Simulation summary

Q: What does DFT (r2SCAN) give for Cl substituting for Al at the metastable Σ5 (310)[001] symmetric tilt grain boundary in θ-CuAl2 (substitutional at an Al site 0.7 Å from the GB plane, one solute per 0.91 nm²) (remark: not checked against measurements; a lower structure may exist; the solute relaxes over 1 Å off that site)?
A: The solute binding energy relative to a substitutional site in bulk CuAl2, negative if bound is -0.71 eV.